First-principles data

With r2SCAN, we obtain for Hf<sub>3</sub>Co<sub>2</sub>In<sub>3</sub> (P-62m) a 5d-projected local density of states at the Fermi level per eV per hafnium atom of 0.58, a 3d-projected local density of states at the Fermi level per eV per cobalt atom of 0.40, a 5s-projected local density of states at the Fermi level per eV per indium atom of 0.021 and a 5p-projected local density of states at the Fermi level per eV per indium atom of 0.25.
Calculations on ZrCu2Cd (Fm-3m) with r2SCAN yield a 4d-projected local density of states at the Fermi level per eV per zirconium atom of 0.82, a 3d-projected local density of states at the Fermi level per eV per copper atom of 0.088 and a 4d-projected local density of states at the Fermi level per eV per cadmium atom of 0.013.